First-principles data

TlIn2 (space group P6/mmm), on the lattice of TlBi2 | PBE | DOS near E_F (about ±0.2 eV): 0.557 states/eV per atom | mean Fermi velocity ⟨v_F⟩: 8.787 10⁵ m/s
CoMnZrSc (space group P4mm) | LDA | DOS near E_F (about ±0.2 eV): 0.904 states/eV per atom | mean Fermi velocity ⟨v_F⟩: 2.425 10⁵ m/s | electron spin polarization in an energy window around E_F: -53.93 % | maximum atom-resolved spin moment: 0.871 μ_B